DFT results

one Rh dopant at a first-layer Mo lattice site of the Mo(100) slab
functional: rev-vdW-DF2
perpendicular height of rhodium measured from the outermost atoms of the clean surface: -0.09 Å
distance of Rh from the ideal lattice position: 0.24 Å
nearest-neighbor Rh–Mo distance: 2.64 Å
Bader charge of the rhodium atom: -0.76 e
largest shift in a host atom's position: 0.27 Å